r2SCAN ΔSCF on r2SCAN+rVV10 geometries predicts that a surface Al atom (bonded to 3 O, and to Cl of the adsorbate; 0.2 Å above the adsorbate-free surface's top heavy atom; one of 2 alike) beside intact adsorbed Si2Cl6 on bare α-Al2O3(0001) (coverage 0.73 per nm²) (remark: its lab check passed, but had no case like this; at best metastable, as a reacted form is lower) has a core-level Al 2p3/2 binding-energy shift (relative to the substrate's own line) of 0.14 eV, an initial-state part of the Al 2p3/2 shift (relative to the substrate's own line) of -0.13 eV and a final-state (screening) part of the Al 2p3/2 shift (relative to the substrate's own line) of 0.27 eV.